Formula  Symmetry  Method  Remark  NH3 dissociation barrier starting from the gas-phase molecule at the r2SCAN level [eV]
Hf1 Nb1 O4(21-1) surface  #14  r²SCAN  on (21−1), with the saddle 0.91 eV below the gas  0.00